Simulation summary

β-Ga2O3:Mn (C2/m) with [Mn] = 1.6×10²¹ cm⁻³ (4.17% of the Ga sites), periodic array of neutral dopants, site beside 6 O, at the undoped r2SCAN lattice, site symmetry m, no spin-orbit coupling by LAK on r²SCAN geometries (remark: not checked against measurements; another form is close in energy, and other methods may prefer it) → calculated band center of the lowest spin-majority impurity band in the band gap, measured from the valence band maximum 1.74 eV, calculated lower edge of the lowest majority-spin in-gap impurity band relative to the VBM 1.68 eV, calculated upper band edge of the lowest majority-channel dopant band within the bandgap, referenced to the VBM 1.81 eV, occupancy of the lowest majority-spin impurity band in the band gap 100 %, Mn weight of the lowest majority-spin impurity band in the band gap 59 %, manganese-neighbour weight of the lowest majority-spin impurity band in the gap 33 %
zinc-blende SiGe, O-B pair (O_i–B_Ge), an ordered alloy, charge -1, Cs symmetry, local vibrational mode: the highest of 11, shared by the defect's B and O by PBEsol at r²SCAN's lattice → vibrational wavenumber in the harmonic approximation using a cell with 64 sites and a single k point 1179 cm-1
B–O bond cleavage in B(OH)2-OSi(OH)3 (a borosilicate glass cluster model) by H3PO4 in aqueous solution, no further explicit waters, etchant at 1 mol/L, associative path by ωB97M-V/C-PCM//B3LYP-D4 (remark: this method missed its lab check; the change with temperature is unreliable) → log10 of the Eyring rate constant per bond (s⁻¹) at 80 °C and 1 M etchant 3.9, log10 of the Eyring rate constant per bond (s⁻¹) at 160 °C and 1 M etchant 3.9
hydroxylated rutile SnO2(110) with 4.7 terminal OH and 4.7 bridging OH per nm², reaction O-H* + O-GaEt2* → (O)2GaEt* + C2H6 (later ligand exchange; following O-H* + GaEt3 → O-GaEt2* + C2H6; the grafted Ga is bonded to one O and one OH of the surface), 1.29 nm² cell by RPBE//r²SCAN+rVV10 (remark: r2SCAN+rVV10 missed its lab check on barriers; a lower path may exist; other bonds change too; sensitive to the slab's thickness) → barrier height 1.08 eV, reverse activation energy from the adsorbed products 0.80 eV
hexagonal La2O3(0001) with 11.6 HCl nm⁻² adsorbed on the initially clean surface, removal of one surface atom as LaCl3(g), 1.20 nm² cell by r²SCAN+rVV10 (remark: not checked against measurements; a rebuilt layer, which a real surface needn't reach; an upper bound) → energy cost of removal at the easiest site found, with any ligands abstracted from the surface 4.71 eV
bare zinc-blende ZnS(110), C atom (bonded to 2 O and C) of intact adsorbed acetic acid, coverage 0.82 per nm² by HSE06 ΔSCF on r²SCAN+rVV10 geometries (remark: its lab check passed, but had no case like this; less sure, as electrons probably drifted into a level that the hole pulls down) → BE(C 1s) relative to E_vac of the surface prior to adsorption (single-line experimental calibration) 294.83 eV
orthorhombic (Pca2_1) ZrO2(111) ferroelectric capacitor with Ru(0001) electrodes at zero bias, 6 cation planes thick, hcp Ru strained to fit the film, abrupt single-domain model, polarization counted from cubic fluorite, with 1/2 F added for each outermost cation at its top interface, polarized away from the top interface by LDA on r²SCAN+rVV10 geometries (remark: the same calculation in HSE06 missed its lab check) → Schottky barrier for electrons Φ_Bn (P away from the contact) 1.41 eV, n-type SBH (polarization into the interface) 1.58 eV, Schottky barrier for holes Φ_Bp (P away from the contact) 2.41 eV, Schottky barrier for holes Φ_Bp (P toward the contact) 2.23 eV
Co diffusion in fcc Rh (bulk) by DFT (PBEsol) (remark: the same calculation in r2SCAN missed its lab check) → diffusion activation energy Q, including any defect formation 3.79 eV
ZrO2 (Pca2₁), (101) film at -3% biaxial strain, uniform polarization reversal with the polar and spacer layers swapping roles by r²SCAN+rVV10 → mean anion travel with respect to the cation sublattice 0.624 Å, path-averaged effective charge of an anion -1.99 e
the aqueous cleavage of the Si-P bond of SiH2(OH)-PH2 (a cluster model of phosphorus-doped silicon) by water (helped by NH3), 3 further explicit waters, etchant at 1 mol/L, associative path by r²SCAN-D4/SMD//B3LYP-D4 (remark: this method missed its lab check; the change with temperature is unreliable) → log10 of the Eyring rate constant per bond (s⁻¹) at 80 °C and 1 M etchant 4.9
chlorine interstitial (Cl_i) in a-In-Ga-Zn-O with In:Ga:Zn = 4:2:3, mean over sites by HSE06 (relaxed in HSE06) (remark: a learned potential made the glass; not checked against measurements; a lower hop is often missed; one hop doesn't show how mobile it is) → lowest single-hop migration barrier of Cl, charge -1 1.17 eV
BP (F-43m) with Be on 1.56% of the B sites (6.7×10²⁰ cm⁻³), periodic array of neutral dopants, at the undoped r2SCAN lattice, no spin-orbit coupling by r2SCAN meta-GGA (remark: the same calculation in HSE06 missed its lab check) → calculated ΔE_g (undoped host, same hole density, jellium background) 0.010 eV, conductivity effective mass of the undoped host with an equal hole concentration in jellium 0.395 m_e, unscreened free-carrier plasma energy of the dopant-free host under p-type jellium doping to the same carrier concentration 1.53 eV
amorphous Ga-Zn-O with Ga:Zn = 1:1, Zn atom (bonded to 5 O at 1.97 to 2.22 Å), defect-free, quenched sample 4 by LAK on r²SCAN geometries (remark: such values missed their lab check; a learned potential made the glass) → ⁶⁷Zn quadrupolar coupling constant C_Q -14.3 MHz
the aqueous equilibrium [Ag(C2H7NO)(H2O)]⁺ ⇌ [Ag(C2H7NO)(OH)] + H⁺, ligand, in any protonation state: ethanolamine by r²SCAN-D4/SMD//B3LYP-D4 with 12 explicit outer waters (remark: the same calculation in ωB97M-V/SMD missed its lab check; the method's mean absolute error on like measurements is 2.6 log units) → acidity constant pK_a at 25 °C 9.5
nickel trialuminide (Pnma, No. 62), cementite-type structure, axes c < a < b, in tension along [001], other stresses relaxed by DFT (PBEsol) → tensile stress (true) at 13.8% extension 9.88 GPa, tensile stress (true) at 15% extension 9.88 GPa, tensile stress (true) at 17.5% extension 9.64 GPa
a parallel bilayer of WSi2N4 in AbBcBbA BcCaCcB stacking, at +2% biaxial strain, sites lettered from the bottom, anions in capitals by rev-vdW-DF2 with spin-orbit coupling (remark: not checked against measurements) → valence band maximum at the Γ point with respect to the top-surface vacuum level -5.007 eV, wavefunction weight on layer 1 from the bottom at the valence band edge E_v 95 %, wavefunction weight on layer 2 from the bottom at the valence band edge E_v 5 %, CBM at K vs. vacuum (top surface) -3.617 eV, layer-projected weight of the conduction band minimum (CBM) on layer 1 from the bottom 0.00 %, layer-projected weight of the conduction band minimum (CBM) on layer 2 from the bottom 100 %
aminated monoclinic HfO2(001), with 3.8 bridging NH2 and 3.8 bridging OH per nm², C atom (in C5HF6O2; bonded to 3 F and C; one of 2 alike) of reacted hexafluoroacetylacetone (enol) (split into C5HF6O2 (on Hf) and H (on O)), coverage 0.95 per nm² by PBEsol ΔSCF on r²SCAN+rVV10 geometries (remark: not checked against measurements; the surface is metastable, as it has a lower form; other products may be lower; less sure, as electrons probably drifted into a level that the hole pulls down) → carbon 1s core-level shift relative to C bonded to 3 F and C in hexafluoroacetylacetone vapour, averaged over 2 such atoms -2.17 eV
cubic zinc monoselenide, Sr incorporated on the Zn sublattice by DD-RSH-CAM → distance between Sr and its nearest neighbor Se in the +1 charge state 2.85 Å, off-center distance of the Sr dopant, charge state +1 1.01 Å, distance between Sr and its nearest neighbor Se in the 0 charge state 2.79 Å, off-center distance of the Sr dopant, charge state 0 0.13 Å
wurtzite gallium mononitride, vacancy-S pair (Va_Ga–S_N), charge -2, Cs symmetry, local vibrational mode: the highest of 4, mainly a stretch of Ga-S, in a phonon gap by HSE06 at r²SCAN's lattice (remark: its lab check passed, but had no case like this) → vibrational frequency in the harmonic approximation 401 cm-1
amorphous carbon hydrogenated to 36 at.% H (model composition C96H54), reaction C-C + HBr → C-Br + H-C of one molecule with one C-C bond, at one 1.55 Å bond picked for a low product, with the attacked C bonded to 1 H and 2 C, and the leaving C to 1 H and 3 C at angles of 103°, 114° and 117° to the bond by PBE0-D3(BJ) on r²SCAN+rVV10 geometries (remark: the glass is a bond-switching model; the molecule splits at another bond first) → calculated Γ-point band gap of the product supercell 3.45 eV
SiH3CH3 adsorbed on Si-terminated CoSi2(111) precovered with 0.7 iPr-dad per nm², 1.49 nm² cell, iPr-dad: 1,4-diisopropyl-1,4-diazabutadiene by rev-vdW-DF2 → adsorbate C–H bond length 1.10 Å, adsorbate C–Si bond length 1.88 Å, adsorbate Si–H bond length 1.50 Å
In-doped layered hexagonal GaN (16.7% of cation sites, layers held flat), clamped to the wurtzite phase's (0001) plane at +2% biaxial strain, one quasi-random Ga40In8N48 cell by DFT-LDA (remark: the same calculation in HSE06 missed its lab check) → calculated E_g (counting any defect levels) 1.50 eV
α-Al2O3 (R-3c), interstitial N, net spin 1 μB at charge 0 and 0 μB at charge -1, in a metastable form at charge -1 by r2SCAN meta-GGA → mass-weighted displacement ΔQ between charge states 0 and -1 1.63 amu^½ Å, largest single-atom relaxation between charge states 0 and -1 0.24 Å
formation of NiH(SH)(CO)3 from Ni(CO)3 and H2S by gas-phase oxidative addition by ωB97M-V//ωB97X-D3(BJ) → Eckart transmission coefficient for the highest-energy transition state at 100 °C 1.1, Eckart transmission coefficient for the highest-energy transition state at 200 °C 1, Eckart transmission coefficient for the highest-energy transition state at 300 °C 1, Eckart transmission coefficient for the highest-energy transition state at 400 °C 1
amorphous Ga-Zn-O with Ga:Zn = 1:5, Zn atom (with a share of the trapped electrons; neighbours O at 1.98, 2.04 and 2.09 Å; nearest metal Zn at 2.44 Å; 2.46 Å from the defect) at interstitial H (charge -1; as a hydroxyl; nearest metals Zn at 2.4 Å, Zn at 2.5 Å, Zn at 2.5 Å, Zn at 2.8 Å and Zn at 3.1 Å) by r²SCAN ΔSCF (remark: not checked against measurements; a learned potential made the glass; it may ionize in a larger cell; metals trap two of the electrons, and in HSE06 such forms are almost never as stable as charge +1; without the cell's charged background, about 0.2 eV higher per unit of positive charge) → Zn 2p chemical shift in binding energy, referenced to the average of all Zn sites in the defect-free film -0.52 eV
breakdown of CH3C(C)CH already adsorbed on Al/Ru-terminated RuAl(110) into CH3CCH* and adsorbed C by r²SCAN+rVV10//rev-vdW-DF2 (remark: not checked against measurements; the slab's lower magnetic state isn't used) → reaction energy for separately adsorbed reactants and products -0.73 eV
zinc-blende indium monophosphide (F-43m, No. 216), migration of the Zr interstitial, path: the lowest for long-range travel, charge +4 by r2SCAN meta-GGA → migration energy barrier 2.39 eV
BAs (F-43m) at 3.12% Ge occupancy of the As site (1.1×10²¹ Ge atoms per cm³), periodic array of neutral dopants, at the undoped r2SCAN lattice, no spin-orbit coupling by TASK on r²SCAN geometries (remark: not checked against measurements) → cell volume times rms matrix element of the dopant potential between valence states separated by 0.66 Å⁻¹ and lying 0.48 eV from the band edge 60 eV Å³
Al(CH3CH(CH2)CH3)2Cl* on Al-terminated NiAl(100) by rev-vdW-DF2 (remark: this method missed its lab check on binding energies) → adsorption Gibbs free energy ΔG_ads(T, p) at T = 200 °C and p = 10 Pa, harmonic approximation -0.87 eV, adsorption Gibbs free energy ΔG_ads(T, p) at T = 300 °C and p = 10 Pa, harmonic approximation -0.58 eV, adsorption Gibbs free energy ΔG_ads(T, p) at T = 400 °C and p = 10 Pa, harmonic approximation -0.29 eV
third transition state in the aqueous oxidation of the Si-Ge bond of SiH(OH)2-GeH3 (a cluster model of SiGe) by H2O2 with HF, 3 further explicit waters, etchant at 1 mol/L, its parts already together, multistep oxidation; at this point: Ge-O forms, Si-Ge breaks, O-O breaks and H transfer by B3LYP-D4/C-PCM → distance between the central Si and the leaving Ge 2.526 Å, imaginary frequency (absolute value) 465 cm-1
SiC (P63mc), recoiling Si atom, 4H polytype, on one of the polytype's inequivalent sites, bonded to 4 C, 192-atom cell at 0 K, kicked about 3° off [000-1], 68° from pointing at a bonded neighbour, on a line that passes 0.2 Å from the C atom 3.1 Å ahead, one trajectory after a recoil of 42.8 eV by r²SCAN molecular dynamics → displacement of the primary knock-on atom from its lattice site at 413.72 fs 0.22 Å
one Si atom on free-standing monolayer 1H-WSe2 with a double Se vacancy spanning both faces at minimum separation by RPBE-D3(0) on r²SCAN+rVV10 geometries (remark: r2SCAN+rVV10 missed the one such barrier measured; bonds of the sheet break open; only between two bound sites, not for getting free; leaving the opening costs more; partly strain, at r2SCAN+rVV10's lattice constant) → barrier to cross the sheet from the site where it first adsorbs 1.71 eV